The reaction H2O(g) → OH* + H* (dissociative adsorption) at the two atoms of the upper terrace's last dimer (bare Si and bare Si) on otherwise H-covered Si(001)-2×1 with rebonded SB steps (4.73 nm² cell) was studied in transition-state theory on r²SCAN+rVV10 (remark: this method missed its lab check on barriers), where its base-10 logarithm of the per-site rate (s⁻¹, per free site) of barrier crossing from the gas at 1 Torr and 800 °C equals 4.7 and its base-10 logarithm of the per-site rate (s⁻¹, per free site) of barrier crossing from the gas at 1 Torr and 1000 °C equals 4.4.

Within transition-state theory on rev-vdW-DF2//r²SCAN+rVV10, the reaction W(CO)6 → W(CO)5* + CO (neutral ligand's displacement) on hydroxylated (101) surface of α-cristobalite SiO2, 4.9 OH nm⁻², all single silanols (1.63 nm² simulation cell) (remark: not checked against measurements) is found to have a base-10 logarithm of the per-site rate (s⁻¹, per free site) of barrier crossing from the gas at 1 Torr and 100 °C of -14.2, a base-10 logarithm of the per-site rate (s⁻¹, per free site) of barrier crossing from the gas at 1 Torr and 200 °C of -11.0, a base-10 logarithm of the per-site rate (s⁻¹, per free site) of barrier crossing from the gas at 1 Torr and 300 °C of -8.9, a base-10 logarithm of the per-site rate (s⁻¹, per free site) of barrier crossing from the gas at 1 Torr and 400 °C of -7.4, a log10 of the rate constant in s⁻¹ from the adsorbed state at 100 °C of -7.0 and a log10 of the rate constant in s⁻¹ from the adsorbed state at 200 °C of -2.8.